PBEsol+DMFT gives Ti6MnSb2 [P-62m, No. 189] a calculated bandgap of 0.00 eV. r²SCAN gives MoPd8 [I4/mmm] (-0.75% biaxial strain in the (001) plane) a volume per atom of 14.8 Å³ per atom. HSE06 predicts that Tl2CuNiCl6 [P-3m1, No. 164] has a highest spin magnetic moment among all atomic sites of 1.639 μ_B. MS2 predicts that CaHfSiO5 [C2/c, No. 15] (remark: doubtful) has a m_h* (harmonic average over directions) of 1.388 m₀. GAM gives Sc4GeTe3 [Pm-3m] a Poisson's ratio (Voigt–Reuss–Hill average) of 0.292, a speed of sound (longitudinal, polycrystalline) of 4.233 km/s, a transverse acoustic velocity v_T in polycrystalline form of 2.294 km/s and a θ_D from the mean sound velocity of 260.6 K. GGA-PBEsol gives La3Cu4Si4 [I-43m, No. 217] a D_calc of 6.278 g/cc, an average distance from each atom to its closest neighbor of 2.532 Å, an a-axis lattice constant of 7.455 Å and an avg. NN distance at the Si site (4 neighbors) of 2.410 Å. PET-OMat-S (machine-learned potential) predicts that CoAgAl2 [Fm-3m, No. 225] (2.5 GPa) has a volume per atom of 13.7 Å³ per atom. OFR2 gives Hf4Ta4Ti7Mn [P-43m, No. 215] a heat of formation of 0.09 eV per atom.